DFT results

When the dissociation of adsorbed NHNH into adsorbed NHN and H on Ir(100) is calculated with RPBE//rev-vdW-DF2, the forward activation barrier from the adsorbed reactant is 1.14 eV and the transition-state energy relative to the gas-phase reactant is -1.12 eV.

We ran RPBE//rev-vdW-DF2 on the reaction Ru(tmm)(CO)3* → Ru(CO)3* + tmm* on Ru(10-15) precovered with 2.4 tmm per nm² (1.69 nm² cell, tmm: trimethylenemethane) (remark: a ligand is bound by another atom than usual; the barrier may be far too high, as the path may not begin at the reactant's lowest pose; the reactant is unbound in this method, so this means little) and found that its forward activation barrier from the adsorbed reactant is 0.65 eV.

When the reaction Zr(CH3NCH2)(N(CH3)2)2(Cp)* → Zr(N(CH3)2)2(Cp)* + CH3NCH2* on Al-terminated D023-ZrAl3(110) is calculated with r2SCAN+rVV10//rev-vdW-DF2 (remark: the same calculation in rev-vdW-DF2 missed its lab check), the forward activation barrier from the adsorbed reactant is 0.66 eV.

When the reaction Ti(cyclo[CCHCHCHCH])(Cp)* → Ti(Cp)* + cyclo[CCHCHCHCH]* on N/Ti-terminated TiN(100) is calculated with r2SCAN+rVV10//rev-vdW-DF2 (remark: the same calculation in rev-vdW-DF2 missed its lab check), the forward activation barrier from the adsorbed reactant is 1.69 eV.

When the step SiClCH3* → CH3* + SiCl* on the (131) surface of C54-TiSi2 (a < b < c) with Si/Ti termination is calculated with r2SCAN+rVV10//rev-vdW-DF2 (remark: the same calculation in rev-vdW-DF2 missed its lab check), the forward activation barrier from the adsorbed reactant is 1.48 eV.

We ran RPBE//rev-vdW-DF2 on the reaction Hf(CH2)(CH3)Cp2* → Hf(CH3)Cp2* + CH2* on Si-terminated HfSi(210) (axes b < c < a) and found that its forward activation barrier from the adsorbed reactant is 0.91 eV.

When the elementary step Rh(hfac)(CO)2* → Rh(CF3C(O)CC(CF3)O)(CO)2* + H* on CO-precovered Rh(111) (5.7 CO/nm²) (1.57 nm² cell, hfac: hexafluoroacetylacetonate) is calculated with rev-vdW-DF2 (remark: this method missed its lab check on clean surfaces' barriers; the barrier may be too high, as the path starts above the reactants' lowest state), the forward activation barrier from the adsorbed reactant is 1.36 eV, the transition-state energy relative to the gas-phase reactant is -1.10 eV and the difference in gas-referenced transition-state energy between the covered and clean surfaces (covered − clean) is 0.91 eV.

When the reaction TaCp2(NH)* → TaCp2* + NH* on N-terminated ε-TaN(10-11) is calculated with r2SCAN+rVV10//rev-vdW-DF2 (remark: the same calculation in rev-vdW-DF2 missed its lab check), the forward activation barrier from the adsorbed reactant is 1.00 eV.

When the reaction Al(C2H5)Cl2* → AlCl2* + C2H5* on Al-terminated Ni2Al3(10-11) is calculated with r2SCAN+rVV10//rev-vdW-DF2 (remark: the same calculation in rev-vdW-DF2 missed its lab check), the forward activation barrier from the adsorbed reactant is 0.83 eV and the transition-state energy relative to the gas-phase reactant is -1.68 eV.

When the reaction AlH(CH3)2* → AlH(CH3)* + CH3* on Al-terminated NiAl(100) is calculated with optB88-vdW//rev-vdW-DF2 (remark: the same calculation in rev-vdW-DF2 missed its lab check; the saddle has no imaginary mode on a rigid slab; the top lies below the separated reactants or products), the forward activation barrier from the adsorbed reactant is -0.01 eV and the transition-state energy relative to the gas-phase reactant is -2.15 eV.

When the Si3H8* → SiH3SiHSiH3* + H* elementary reaction on Si-terminated PtSi ((011) facet, axes b < a < c) with an Si precoverage of 15.8 per nm² (surface cell area 1.58 nm²) is calculated with r2SCAN+rVV10//rev-vdW-DF2 (remark: the same calculation in rev-vdW-DF2 missed its lab check on clean surfaces' barriers; the surface itself rearranges; the search may have missed a lower arrangement of the layer), the forward activation barrier from the adsorbed reactant is 0.60 eV, the transition-state energy relative to the gas-phase reactant is 0.07 eV and the difference in gas-referenced transition-state energy between the covered and clean surfaces (covered − clean) is 0.49 eV.

We ran rev-vdW-DF2 on the CH3NCH* → CH2NCH* + H* step on the (001) face of Al/Cu-terminated η2-CuAl, indexed with b < c < a (remark: this method missed its lab check; the barrier may be too low, as DFT didn't follow the whole path) and found that its forward activation barrier from the adsorbed reactant is 1.12 eV.

When the elementary step (CH3)2NNH2* → N(CH3)2* + NH2* over Mo(110) in the presence of 1.8 preadsorbed CH2CHCHCH2 species per nm² (surface cell area 1.12 nm²) is calculated with RPBE//rev-vdW-DF2 (remark: the layer has a lower arrangement that the search missed), the forward activation barrier from the adsorbed reactant is 0.15 eV and the difference in gas-referenced transition-state energy between the covered and clean surfaces (covered − clean) is 0.34 eV.

When the reaction Ni(EtCp)2* → Ni(EtCp)* + (EtCp)* on Ni/Si-terminated NiSi(111) precovered with 3.9 CH3 per nm² (surface cell area 1.54 nm²) is calculated with r2SCAN+rVV10//rev-vdW-DF2 (remark: the same calculation in rev-vdW-DF2 missed its lab check on clean surfaces' barriers; a lower path may have been missed; DFT didn't follow the whole path), the forward activation barrier from the adsorbed reactant is 1.00 eV.

When the Si3H8* → SiH3SiHSiH3* + H* elementary reaction on Si-terminated CoSi2 ((111) facet) with 4.0 cyclopentadienyl groups per nm² preadsorbed (surface cell area 1.49 nm²) is calculated with r2SCAN+rVV10//rev-vdW-DF2 (remark: the same calculation in rev-vdW-DF2 missed its lab check on clean surfaces' barriers; the layer has a lower arrangement that the search missed; the barrier may be too high, as the path starts above the reactants' lowest state), the forward activation barrier from the adsorbed reactant is 1.71 eV and the transition-state energy relative to the gas-phase reactant is 1.02 eV.

We ran r2SCAN+rVV10//rev-vdW-DF2 on the cyclo[CH(SiCl)CHCHCHCH](a) → Cp(a) + SiCl(a) step on a Mo5Si3(110) slab with Si termination (remark: the same calculation in rev-vdW-DF2 missed its lab check) and found that its forward activation barrier from the adsorbed reactant is 0.92 eV.

When the dissociation of Mo(HBr)NBr2* into MoNBr2* and HBr* on Mo/N-terminated β-Mo2N(001) is calculated with r2SCAN+rVV10//rev-vdW-DF2 (remark: the same calculation in rev-vdW-DF2 missed its lab check; a bond is so stretched that an adsorbate may be little more than its pieces; the saddle has no imaginary mode on a rigid slab), the forward activation barrier from the adsorbed reactant is 0.01 eV.

When the reaction SiH3N(CH3)2* → N(CH3)2* + SiH3* on Ni-terminated δ-Ni2Si(100) (axes b < a < c) precovered with 5.7 Cl per nm² (surface cell area 1.05 nm²) is calculated with rev-vdW-DF2 (remark: this method missed its lab check on clean surfaces' barriers; the layer rearranges into a higher form than its reference, and a lower one may exist; it may split as it lands), the forward activation barrier from the adsorbed reactant is 0.71 eV.

We ran RPBE//rev-vdW-DF2 on Ru(CH2C(CH)CH2)* → Ru* + CH2C(CH)CH2* on RuAl(110) (mixed Al/Ru termination) (remark: the barrier may be far too high, as the path may not begin at the reactant's lowest pose) and found that its forward activation barrier from the adsorbed reactant is 1.09 eV.

When the reaction HfH(cyclo[CCHCHCHCH])(NH)Cl* → HfH(cyclo[CCHCHCHCH])Cl* + NH* on Hf/N-terminated HfN(100) is calculated with RPBE//rev-vdW-DF2, the forward activation barrier from the adsorbed reactant is 1.38 eV.

When the reaction SiH3Cl* → SiH2Cl* + H* on Si-terminated MnP-type RhSi(011) (axes b < a < c) precovered with 4.4 PF3 per nm² (surface cell area 1.58 nm²) is calculated with optB88-vdW//rev-vdW-DF2 (remark: the same calculation in rev-vdW-DF2 missed its lab check on clean surfaces' barriers; an adsorbed state may be short-lived), the forward activation barrier from the adsorbed reactant is 0.28 eV.

We ran rev-vdW-DF2 on *SiI3OCH(CH3)2 → *SiI2OCH(CH3)2 + *I on the Si/Ti-terminated Ti5Si3(0001) facet (remark: this method missed its lab check; the program warned about an electronic state; an adsorbate has partly split; it probably has a faster way to split) and found that its forward activation barrier from the adsorbed reactant is 0.10 eV.

We ran r2SCAN+rVV10//rev-vdW-DF2 on Pt(CH3)(CO)* dissociation into Pt(CO)* and CH3* on Pt(111) (remark: the same calculation in rev-vdW-DF2 missed its lab check) and found that its forward activation barrier from the adsorbed reactant is 0.42 eV.

When the reaction Al(C2H5)(dmap)* → Al(C2H5)* + dmap* on Al/Cu-terminated θ-CuAl2(101) (dmap: 1-dimethylamino-2-propoxide) is calculated with RPBE//rev-vdW-DF2, the forward activation barrier from the adsorbed reactant is 1.23 eV.